r2SCAN meta-GGA predicts that amorphous InGaZnO₄ with one O atom replaced by F (at an O site originally bonded to Ga at 1.84 Å, Zn at 1.96 Å, In at 2.19 Å, Fermi level at the conduction band minimum, against ½F2 and ½O2) (remark: a learned potential made the glass; not checked against measurements; one site in one model) has an energy required to form the defect in charge state +1 of -1.22 eV.

HSE06-D3(BJ)//r2SCAN+rVV10 predicts that HfI4 adsorbed on a full inhibitor layer of ethanol (bound by EtOH + OH* → C2H5O* + H2O; 5.9 per nm²) on non-crystalline HfO₂ with 6.7 surface OH groups per square nanometer (1.19 nm² cell) (remark: not checked against measurements; one patch of a glass that a learned potential made) has an adsorption energy of the intact molecule, negative when bound of -1.08 eV.

DFT-LDA predicts that Ba-doped polar orthorhombic Hf₀.₅Zr₀.₅O₂ (Pca2₁) with Ba on 3.12% of cation sites and charge-compensating vacancies on 1.56% of O sites (stress-free, one quasi-random Zr16Hf15BaO63 cell, uniform polarization reversal with oxygen crossing the cation planes, through Pbcm) (remark: the same calculation in r2SCAN+rVV10 missed its lab check; real films switch at far lower fields) has a forward-switching intrinsic E_c, from the steepest gradient of the energy–polarization path of 17.3 MV/cm and an ideal coercive field from the steepest point of the switching energy profile, backward of 18.5 MV/cm.

optB88-vdW//rev-vdW-DF2 predicts that surface-bound CH₃C on the mixed Al/Co-terminated (110) plane of CoAl (0.91 nm² cell) (remark: not checked against measurements; a forced packing, past saturation) has a ΔE_f per adsorbate at 9.9 nm^-2 vs. CH₄(g) and H₂(g), mean of 2.12 eV.

r2SCAN ΔSCF on r2SCAN+rVV10 geometries gives a C atom (bonded to 3 H and N; one of 2 alike) of intact adsorbed SiH3(NMe2) on (2×2)-O/Ru(0001) (0.25 ML, hcp hollow) (coverage 0.99 per nm²) (remark: its lab check passed, but had no case like this; at best metastable, as a reacted form is lower) a C 1s binding energy (referenced to the Fermi level, calibrated to one measured line) of 285.35 eV.

LAK with a full core hole on r2SCAN geometries gives an O atom (of a hydroxyl; neighbours Ga at 1.87 Å (which has 4 O), In at 2.13 Å (5 O); H at 1.001 Å; 1.0 Å from the defect) at interstitial H (charge +1; as a hydroxyl; nearest metals In at 2.5 Å, Ga at 2.5 Å, In at 2.6 Å, Ga at 3.0 Å and Ga at 3.0 Å) in amorphous In-Ga-Zn oxide (In:Ga:Zn = 1:2:1) (1 eV broadening, energy scale calibrated to ZnO's measured peak) (remark: such values missed their lab check; a learned potential made the glass; includes a lasting rearrangement of the glass) an O K-edge XANES onset energy at σ = 0.25 Mb of 533.66 eV, an intensity-weighted mean energy of the O K-edge absorption (528–548 eV) of 539.54 eV, an energy position of peak 1 of 2 in the O K-edge X-ray absorption near-edge structure of 534.9 eV and an energy of the 2nd of 2 peaks in the O K-edge XANES of 538.3 eV.

rev-vdW-DF2 gives surface-bound SiClN(CH₃)₂ on silicon-terminated CoSi₂(111) a shortest N-Si distance (adsorbate N, surface Si) of 2.06 Å, a shortest Si-Co distance (adsorbate Si, surface Co) of 2.18 Å, a shortest silicon-silicon bond from adsorbate to surface of 2.36 Å, a max. C-N bond length (adsorbate) of 1.49 Å, an internal N-Si bond length of the adsorbate of 1.86 Å and an internal Si-Cl bond length of the adsorbate of 2.09 Å.

ωB97M-V/SMD//B3LYP-D4 predicts that the HF + Ge(OH)₃(OSiH₃) reaction yielding SiH₃(OH) + GeF(OH)₃ in water (undissociated molecules at 1 mol/L in pure water, no explicit solvent) (remark: checked against only a few measurements; the continuum hydrates HF too weakly) has a free energy of reaction ΔG_r (T = 25 °C) of -21.6 kJ mol⁻¹ and an electronic energy change of the reaction of -16.5 kJ mol⁻¹.

HSE06 (relaxed in HSE06) predicts that H_i in a-In-Ga-O (In:Ga = 3:1) (180-atom sample no. 3) (remark: a learned potential made the glass; the activation energy is too high, to judge by measurements) has a long-range migration barrier from the lowest-energy site, charge state +1 of 1.27 eV.

ωB97M-V/SMD//B3LYP-D4 with no outer waters predicts that the aqueous conversion of [TaO(C2H4NO2)(OH)3]⁻ (distorted octahedral, singlet, ligand bound by 1 amine N and 1 carboxyl O) to [Ta(C2H4NO2)(OH)5]⁻ (pentagonal bipyramidal, singlet, ligand bound by 1 amine N and 1 carboxyl O) (balanced by liquid water; ligand, in any protonation state: glycinate) (remark: not checked against measurements) has a standard Gibbs free energy change at 25 °C of 20.1 kJ mol⁻¹.

ωB97M-V//r2SCAN+rVV10 predicts that the reaction Si-H* + Hf(MeCp)2Me(OMe) → Si-Me* + HfH(MeCp)2(OMe) (Hf(MeCp)2Me(OMe) = methoxo(methyl)bis(methylcyclopentadienyl)hafnium) on Si(100)-(2×1), with one H on each dimer atom (1.18 nm² cell) (remark: not checked against measurements) has a reaction energy to the adsorbed products, relative to the separated reactants of -0.99 eV, a reaction energy to the fully separated products, referenced to the separated reactants of -0.26 eV and a desorption energy of the gaseous by-product of 0.73 eV.

ωB97M-V//ωB97X-D3(BJ) predicts that the unimolecular decomposition of the free TaF(NH₂) cation to F + Ta(NH₂)⁺ (remark: not checked against measurements; a ground state's spin is unsure) has an E_diss at 0 K of 6.23 eV.

r2SCAN meta-GGA gives N on O's site in amorphous In-Ga-Zn oxide (In:Ga:Zn = 1:1:2) (charge -1, as a nitride ion, with N bonded to Ga at 1.85 Å, Ga at 1.91 Å, Zn at 1.95 Å, Zn at 2.01 Å) (remark: a learned potential made the glass) a highest harmonic vibrational frequency of the defect atoms (host fixed) of 672 cm⁻¹ and a QTAIM charge of that N atom of -1.58 e.

r2SCAN ΔSCF on r2SCAN+rVV10 geometries gives a C atom (in C4H10O2Si; bonded to 3 H and C; one of 2 alike) of the adsorbed product of the step O-H* + O-Si(OEt)3* → (O)2Si(OEt)2* + EtOH (earlier: Si(OEt)4 binds at O-H and loses OEt as EtOH) on non-crystalline SiO₂ carrying 4.1 OH per nm² of surface (coverage 0.69 per nm²) (remark: not checked against measurements; one small patch, and a learned potential made the glass; the surface is metastable, as it has a lower form; the product may have lower forms) a core-level C 1s binding-energy shift (relative to C bonded to 3 H and C in gaseous Si(OEt)4) of 0.13 eV, an initial-state part of the C 1s shift (relative to C bonded to 3 H and C in gaseous Si(OEt)4) of 0.60 eV and a final-state (screening) part of the C 1s shift (relative to C bonded to 3 H and C in gaseous Si(OEt)4) of -0.47 eV.

PBE0-D3(BJ) predicts that gaseous [GaH2F]2 has a total dipole moment of 0.01 D, an ε_HOMO of -8.78 eV, a calculated ΔE_HOMO-LUMO of 7.88 eV, an E_ZPVE of 88.8 kJ mol⁻¹, an absolute entropy at 298 K (standard state) of 334 J/(mol K) and a harmonic frequency of the strongest IR band of 2068 cm⁻¹.

r2SCAN+rVV10//rev-vdW-DF2 predicts that the reaction Ir(MeCp)(chd)* → Ir(cyclo[C(CH2)CHCHCHCH])(chd)* + H* on Ir(111) precovered with 3.7 NH per nm² (1.61 nm² cell, chd: 1,3-cyclohexadiene) (remark: the same calculation in rev-vdW-DF2 missed its lab check on clean surfaces' barriers; the search may have missed a lower arrangement of the layer; it binds differently on the clean surface) has a change in apparent activation energy relative to the clean surface, both measured from the gas phase of 0.80 eV.

r2SCAN+rVV10 predicts that bare TiN(111), ending in Ti (remark: the slab's magnetism is unchecked; the slab's magnetism is probably much exaggerated) has a workfunction of 4.57 eV.

optB86b-vdW on r2SCAN geometries predicts that vacancy-mediated migration of molybdenum in Al₃Sc (scandium trialuminide) (space group #221) (on Al's site, paired with a vacancy of Al, rich limits set by the pure elements or spontaneous vacancies, ignoring other compounds) (remark: the same calculation in r2SCAN missed its lab check; diffusion in real samples may be far faster) has an activation energy of diffusion with equilibrium vacancies, Al-rich of 3.24 eV and an activation energy of diffusion with equilibrium vacancies, Sc-rich of 2.60 eV.

LAK on r2SCAN geometries gives an O atom (bonded to 2 In and 1 Ga; 3.85 Å from the defect) at interstitial H (charge -1; as a hydroxyl; nearest metals Ga at 2.3 Å, In at 2.6 Å, Ga at 2.7 Å, In at 3.0 Å and Ga at 3.5 Å) in amorphous InGaO_x (In/Ga = 2/1) (remark: such values missed their lab check; a learned potential made the glass; it may ionize in a larger cell; metals trap two of the electrons, and in HSE06 such forms are almost never as stable as charge +1; includes a lasting rearrangement of the glass) a ¹⁷O quadrupole coupling C_Q (eQV_zz/h) of 5.01 MHz.

RPBE predicts that the Σ3 (112)[1-10] symmetric tilt grain boundary in bcc Mo (remark: the same calculation in r2SCAN missed its lab check) has a GBE (grain boundary energy) of 0.539 J m-2.

r2SCAN meta-GGA gives H migration by the interstitial mechanism in W2C (space group P-31m) (at the highest saddle for diffusion within the (001) plane, H next to 3 W and 1 C) (remark: rough, from a coarse k-mesh) a relaxation volume ΔV_rel of 2.6 Å^3.

transition-state theory with Eckart tunneling on PW6B95-D3(BJ)//ωB97X-D3(BJ) predicts that the gas-phase protolysis In(CH3)3 + HCl → In(CH3)2Cl + CH4 (remark: the same calculation in ωB97M-V missed its lab check on rates) has a log10(k_∞/cm³ molecule⁻¹ s⁻¹) at 100 °C of -14.9, a log10(k_∞/cm³ molecule⁻¹ s⁻¹) at 200 °C of -14.6, a log10(k_∞/cm³ molecule⁻¹ s⁻¹) at 300 °C of -14.4 and a log10(k_∞/cm³ molecule⁻¹ s⁻¹) at 400 °C of -14.2.

one-shot HSE06 on r2SCAN+rVV10 orbitals and geometries predicts that a free-standing (1̄01) slab of monoclinic (P21/c) Hf₀.₅Zr₀.₅O₂ with 8 cation layers (Hf and Zr in alternate planes, with 3 HF taken up on each face per 35 Å² cell) (remark: this method missed its lab check; sensitive to the arrangement of H; the k-mesh can miss a band edge) has an ionization energy (IE) from the bulk VBM to the mean vacuum level of the two faces of 8.79 eV.

RPBE-D3(0) on r2SCAN+rVV10 geometries gives one Se atom on free-standing monolayer h-BN with a divacancy (remark: barely checked against measurements) a binding energy at the most stable site (relative to the free atom, positive if bound) of 5.17 eV and an energy relative to an adatom on the pristine sheet (at its deepest site) of -4.76 eV.